Simulation summary

* VHfNbC₃ [P-3m1, no. 164]: r2SCAN ρ 9.133 g cm⁻³, avg. NN distance rNN 2.192 Å, lattice constant a 3.144 Å, lattice parameter c 15.22 Å, ⟨dNN⟩ (Nb site, 6-fold coordination) 2.224 Å
* InAl3P3As [Pm]: HSE06 ρ 3.386 g cm⁻³, avg. NN distance rNN 2.398 Å, lattice constant a 6.513 Å, b 3.972 Å, lattice parameter c 6.892 Å, lattice parameter β (conventional cell) 90.05 °
* Ti₃Ru₃BP₂ [P-62m, no. 189]: r2SCAN ρ 7.429 g cm⁻³, avg. NN distance rNN 2.391 Å, lattice constant a 6.276 Å, lattice parameter c 3.405 Å, ⟨dNN⟩ (Ti site, 11-fold coordination) 2.682 Å
* NbRuAs [F-43m, no. 216]: r2SCAN ρ 8.536 g cm⁻³, avg. NN distance rNN 2.571 Å, lattice constant a 5.937 Å, ⟨dNN⟩ (As site, 4-fold coordination) 2.571 Å